Simulation summary

PdTeI (P42/mmc), (001) surface, 5.6 Å film by HSE06 -> density of electronic states g(E) within roughly 0.2 eV on either side of the Fermi level 0.571 states/eV per atom
V2TiHfSe8 (No. 12), isolated sheet, 1 layer by vdW-DF-cx -> density of electronic states g(E) within roughly 0.2 eV on either side of the Fermi level 0.481 states/eV per atom, spin polarization P close to the Fermi level 79.38 %, largest on-site spin moment 1.285 μ_B
Tl2Ag2USe4(010) surface (No. 12), 4.2 Å film by LDA -> density of electronic states g(E) within roughly 0.2 eV on either side of the Fermi level 1.159 states/eV per atom, spin polarization P close to the Fermi level 100 %, largest on-site spin moment 1.785 μ_B
InAu4Pd(100) surface (No. 12), 17.4 Å film by r2SCAN -> density of electronic states g(E) within roughly 0.2 eV on either side of the Fermi level 0.329 states/eV per atom
CoSrSi(100) surface (No. 129), 5.8 Å film by HSE06 -> density of electronic states g(E) within roughly 0.2 eV on either side of the Fermi level 0.549 states/eV per atom
PdBaGe(110) surface (No. 198), 14.3 Å film by r2SCAN+SOC -> density of electronic states g(E) within roughly 0.2 eV on either side of the Fermi level 0.349 states/eV per atom
AlRh2Nb (No. 123) by r2SCAN+rVV10 -> density of electronic states g(E) within roughly 0.2 eV on either side of the Fermi level 0.507 states/eV per atom, mean Fermi velocity ⟨vF⟩ 6.079 10⁵ m/s
PtZrSi2(001) surface (No. 63), 9.8 Å film by PBEsol -> density of electronic states g(E) within roughly 0.2 eV on either side of the Fermi level 0.438 states/eV per atom
Sn4AgSe5(100) surface (No. 87), 9.2 Å film by LDA -> density of electronic states g(E) within roughly 0.2 eV on either side of the Fermi level 0.334 states/eV per atom
AuPt2(110) surface (No. 139), 4.0 Å film by HSE06 -> density of electronic states g(E) within roughly 0.2 eV on either side of the Fermi level 0.956 states/eV per atom
Au2Pd6Pt(100) surface (No. 12), 4.2 Å film by HSE06 -> density of electronic states g(E) within roughly 0.2 eV on either side of the Fermi level 1.047 states/eV per atom
Ga2PdRu(110) surface (No. 225), 8.5 Å film by BEEF-vdW -> density of electronic states g(E) within roughly 0.2 eV on either side of the Fermi level 0.497 states/eV per atom
TiMoSn (I4/mmm) by r2SCAN -> density of electronic states g(E) within roughly 0.2 eV on either side of the Fermi level 0.735 states/eV per atom
V7Ge(100) surface (No. 139), 10.5 Å film by HSE06 -> density of electronic states g(E) within roughly 0.2 eV on either side of the Fermi level 0.821 states/eV per atom
RhCo3Ni2 (P3m1), (11-20) surface, 7.6 Å film by vdW-DF-C09 -> density of electronic states g(E) within roughly 0.2 eV on either side of the Fermi level 1.409 states/eV per atom, spin polarization P close to the Fermi level -56.82 %, largest on-site spin moment 1.923 μ_B
AlAg8 (No. 139) by PBEsol -> density of electronic states g(E) within roughly 0.2 eV on either side of the Fermi level 0.280 states/eV per atom
Cu2Pt(001) surface (No. 141), 5.6 Å film by r2SCAN -> density of electronic states g(E) within roughly 0.2 eV on either side of the Fermi level 0.639 states/eV per atom
CaBi (P63/mmc), (10-10) surface, 16.8 Å film by PBEsol (remark: doubtful) -> density of electronic states g(E) within roughly 0.2 eV on either side of the Fermi level 0.332 states/eV per atom
PtVS4 (No. 12), isolated sheet, 1 layer by v2-sregTM -> density of electronic states g(E) within roughly 0.2 eV on either side of the Fermi level 0.225 states/eV per atom, spin polarization P close to the Fermi level 72.49 %, largest on-site spin moment 1.046 μ_B
Cu9Ag(100) surface (No. 12), 4.0 Å film by PBEsol (remark: doubtful) -> density of electronic states g(E) within roughly 0.2 eV on either side of the Fermi level 0.386 states/eV per atom
Pt4Rh4Ru, film with its surfaces parallel to the (100) planes, about 8 Å thick (on the ordered crystal's own axes), with Pd for the outermost Pt by PBEsol -> density of electronic states g(E) within roughly 0.2 eV on either side of the Fermi level 1.531 states/eV per atom
SrLa2Cu6 (P6/mmm), (10-10) surface, 6.4 Å film by r2SCAN+SOC -> density of electronic states g(E) within roughly 0.2 eV on either side of the Fermi level 0.849 states/eV per atom
RuW4Ta5 (No. 123) by r2SCAN -> density of electronic states g(E) within roughly 0.2 eV on either side of the Fermi level 0.494 states/eV per atom
ZnCa4Sr3(110) surface (No. 123), 11.0 Å film by PBEsol -> density of electronic states g(E) within roughly 0.2 eV on either side of the Fermi level 1.257 states/eV per atom
Sc2Se(100) surface (No. 62), 7.2 Å film by PBEsol -> density of electronic states g(E) within roughly 0.2 eV on either side of the Fermi level 1.109 states/eV per atom
Hf4S5SeTe2 (No. 6), isolated sheet, 1 layer by rev-vdW-DF2 -> density of electronic states g(E) within roughly 0.2 eV on either side of the Fermi level 0.183 states/eV per atom
TaBa2O4(001) surface (No. 139), 19.9 Å film by HISS -> density of electronic states g(E) within roughly 0.2 eV on either side of the Fermi level 0.248 states/eV per atom
Ga2MnMg6(10-10) surface (No. 189), 6.9 Å film by HSE06 (remark: not the ground state) -> density of electronic states g(E) within roughly 0.2 eV on either side of the Fermi level 0.425 states/eV per atom, spin polarization P close to the Fermi level -10.20 %, largest on-site spin moment 4.555 μ_B
TiSi (titanium monosilicide) (No. 63), (010) slab, 4.7 Å film by HSE12s -> density of electronic states g(E) within roughly 0.2 eV on either side of the Fermi level 0.222 states/eV per atom
AuV(010) surface (No. 11), 4.1 Å film by r2SCAN+SOC -> density of electronic states g(E) within roughly 0.2 eV on either side of the Fermi level 0.510 states/eV per atom
Zr4HfN(110) surface (No. 2), 7.4 Å film by HSE06 -> density of electronic states g(E) within roughly 0.2 eV on either side of the Fermi level 0.690 states/eV per atom
NbZr2HfN4(110) surface (No. 123), 4.5 Å film by r2SCAN+D3(BJ)-ATM -> density of electronic states g(E) within roughly 0.2 eV on either side of the Fermi level 0.503 states/eV per atom